{"formula": "the reaction Ni(EtCp)2* → Ni(cyclo[C(CHCH3)CHCHCHCH])(EtCp)* + H* on Al/Ni-terminated NiAl(110) precovered with 1.8 CH3CH(CH2)CH3 per nm²", "case": "1.64 nm² cell", "xc": "harmonic transition-state theory on optB88-vdW//rev-vdW-DF2", "remark": "the same calculation in rev-vdW-DF2 missed its lab check on clean surfaces' barriers; may be too fast, as any rise to the separated fragments isn't counted", "log10 of the forward rate constant in s⁻¹ at 200 °C": 6.1, "log10 of the forward rate constant in s⁻¹ at 300 °C": 7.4, "log10 of the forward rate constant in s⁻¹ at 400 °C": 8.3}
{"formula": "Pt2Si", "sg": "I4/mmm", "case": "free-standing 0.7 nm thick (001) film, 5 atomic layers, both faces Si-terminated", "xc": "DFT (r2SCAN)", "remark": "not checked against measurements", "formation energy per atom relative to the bulk compound at 0 K (chemical potential of excess atoms taken from silicon in the diamond structure) [eV/atom]": 0.327, "surface energy per nominal area at 0 K (excess atoms referenced to diamond-cubic Si) [J m-2]": 1.18}
{"formula": "bare (111)-oriented aluminum surface", "case": "C atom (in C4F4; bonded to 2 F and C, and to Al of the surface) of reacted hexafluorobutadiene (split into 2 × F (on Al) and C4F4 (on Al)), surface coverage 0.91 nm⁻²", "xc": "r2SCAN ΔSCF on r2SCAN+rVV10 geometries", "remark": "not checked against measurements; other products may be lower", "work-function-corrected C 1s BE shift (adsorbate-free surface Φ added) relative to C bonded to 2 F and C in gas-phase C₄F₆ [eV]": -4.85, "initial-state part of the C 1s XPS chemical shift relative to carbon with 2 F and one C as bonded neighbors in C₄F₆ vapor (work function of the surface before adsorption added) [eV]": -2.25, "core-hole relaxation part of the work-function-corrected ΔE_B(C 1s) w.r.t. C attached to 2 F and C in gas-phase C₄F₆ (adsorbate-free surface's φ added) [eV]": -2.60}
{"formula": "B at the Cu(111)/3C-SiC(111) coincidence interface with Si-terminated SiC", "case": "1 solute per 0.72 nm², 13:9 surface unit cell match, twist angle 13.9°, SiC strain -1.4% and -1.4%", "xc": "RPBE", "remark": "the same calculation in r2SCAN missed its lab check; an idealized interface, with no sites tried inside the SiC; the conductor would break within itself first", "change in ideal work of separation per segregant atom, Rice-Wang thermodynamic model, segregant on the Cu fracture surface (negative if embrittling) [eV]": 0.67}
{"formula": "amorphous HfAl₂O₅ with one added Na atom", "case": "q = +1, midgap Fermi level, mean over the most stable site in each supercell", "xc": "r2SCAN+rVV10 on r2SCAN geometries", "remark": "not checked against measurements; a learned potential made the glass; the glass settled further in some cells", "insertion energy relative to bulk Na [eV]": -1.83, "formation energy with μ_Na set to the energy of an isolated Na atom [eV]": -2.96}
{"formula": "fluorinated wurtzite ZnO(10-10), with 11.9 F per nm²", "case": "ligand transfer F* + MoO2Cl2 → Cl* + MoO2FCl, which hands Cl to a top Zn atom (originally bonded to 4 F and 1 O), 1.34 nm² cell", "xc": "HSE06-D3(BJ)//r2SCAN+rVV10", "remark": "not checked against measurements; other bonds change too; the surface is metastable, as it has a lower form", "ΔE_r from the lowest-energy bound state found to the separated products [eV]": 1.03}
{"formula": "O vacancy near where SiO₂ meets the (11-20) face of 4H-SiC", "case": "3.2 Å into the amorphous SiO2 from interface 1, total charge 0, reaction: Si-Si + H2 → Si-H + H-Si", "xc": "HSE06 + transition-state theory with a kT/h prefactor", "remark": "one path at one site in one model; may include a change elsewhere in the stack; not checked against measurements", "log10 of the ZPE-corrected forward rate constant in s⁻¹ at 125 °C": -21.1, "log10 of the ZPE-corrected forward rate constant in s⁻¹ at 400 °C": -7.0, "base-10 logarithm of the reverse rate constant (s⁻¹) including zero-point energy at 125 °C": -21.3, "base-10 logarithm of the reverse rate constant (s⁻¹) including zero-point energy at 400 °C": -7.1}
{"formula": "near-interface Si dangling bond backed by three O, SiO₂ on Si₀.₅Ge₀.₅(001) strained to Si", "case": "3.6 Å into the amorphous SiO2 from interface 2, total charge 0, reaction: Si-Cl + H2O → Si-OH + HCl", "xc": "DFT (r2SCAN)", "remark": "one path at one site in one model; the reactants have a lower arrangement; not checked against measurements", "E_a (forward) [eV]": 1.14, "reaction energy [eV]": -0.20}
{"formula": "LaF₃(0001) facet", "case": "ligand transfer F* + Al(CH3)3 → CH3* + AlF(CH3)2, which hands CH3 to a top La atom (originally bonded to 9 F; already with 2 CH3 in place of as many F), 1.33 nm² surface cell", "xc": "r2SCAN+rVV10", "remark": "the ligand ends on another atom", "ZPE correction to the reaction energy (separated reactants → separated products) [eV]": -0.01}
{"formula": "amorphous phase of In-Ga-Zn-O with 1:4:1 cation stoichiometry", "case": "O atom (bonded to 3 Ga; 3.06 Å from the defect) at an O vacancy holding one H (charge -1; as H on metal; the missing O was bonded to 1 In and 3 Ga; nearest metals Ga at 1.8 Å, Ga at 2.0 Å, In at 2.5 Å, Ga at 2.5 Å and Ga at 3.1 Å)", "xc": "HSE06 on r2SCAN geometries", "remark": "such values missed their lab check; a learned potential made the glass; metals trap two of the electrons, and in HSE06 such forms are almost never as stable as charge +1", "C_Q(¹⁷O) [MHz]": 4.58}
{"formula": "CoCl2(10-14) with one added CoCl2 unit", "case": "reaction Co(OCH3)* + Cl* → CoCl(OCH3)(g) at the added Co atom (originally bonded to 4 Cl), 1.49 nm² cell", "xc": "r2SCAN+rVV10", "remark": "not checked against measurements", "etch product desorption energy [eV]": 1.87}
{"formula": "amorphous phase of In-Ga-Zn-O with 2:1:3 cation stoichiometry", "case": "In atom (neighbours O at 2.18, 2.22, 2.22, 2.25 and 2.44 Å; H at 1.79 Å; nearest metal Zn at 3.00 Å; 1.79 Å from the defect) at an O vacancy holding one H (charge -1; as H on metal; the missing O was bonded to 3 In; nearest metals In at 2.1 Å, In at 2.6 Å, In at 2.6 Å, Ga at 2.6 Å and Ga at 3.1 Å)", "xc": "DFT (r2SCAN)", "remark": "such values missed their lab check, which had only other elements; a learned potential made the glass; the structure isn't a minimum in HSE06; it may ionize in a larger cell; metals trap two of the electrons, and in HSE06 such forms are almost never as stable as charge +1", "¹¹⁵In NQCC (C_Q) [MHz]": -310, "asymmetry parameter η of the electric field gradient tensor": 0.54}
{"formula": "alpha-aluminum oxide", "sg": "R-3c", "case": "O vacancy next to a Ga atom occupying an Al lattice site, spin magnetic moments of 0 and 1 μB in charge states +2 and +1, respectively, metastable in charge state +2", "xc": "hybrid DFT (HSE06)", "remark": "one charge is never the lowest (negative U)", "mass-weighted structural difference ΔQ = (Σ m_i ΔR_i²)^½ between charge states +2 and +1 [amu^½ Å]": 2.81, "maximum atomic displacement between charge states +2 and +1 [Å]": 0.29}
{"formula": "monoclinic HfO2", "sg": "P21/c", "case": "S on O's site next to Ta on Hf's site, in its lowest form at each charge", "xc": "DD-r2SCAN", "remark": "not checked against measurements", "relaxation volume in charge state 0 [Å³]": 1.7}
{"formula": "amorphous In-Zn-O with In:Zn = 1:5", "case": "O atom (bonded to 1 In and 3 Zn at 1.98 to 2.28 Å), quenched sample no. 6, free of defects", "xc": "DFT (r2SCAN)", "remark": "such values missed their lab check; a learned potential made the glass; the sign means little, as η is near 1", "C_Q(¹⁷O) [MHz]": 2.76, "asymmetry parameter η of the electric field gradient tensor": 0.97}
{"formula": "the reaction Rh(CH2CHCH2)3* → Rh(CH2CHCH2)2* + CH2CHCH2* on Rh(111) precovered with 7.6 CO per nm²", "case": "1.57 nm² cell", "xc": "harmonic transition-state theory on optB88-vdW//rev-vdW-DF2", "remark": "the same calculation in rev-vdW-DF2 missed its lab check on clean surfaces' barriers; an adsorbed state may be short-lived; the path may rise further; only an estimate, as no saddle converged; may be too fast, as any rise to the separated fragments isn't counted", "log10 of the forward rate constant in s⁻¹ at 200 °C": 9.5, "log10 of the forward rate constant in s⁻¹ at 300 °C": 10.1, "log10 of the forward rate constant in s⁻¹ at 400 °C": 10.4}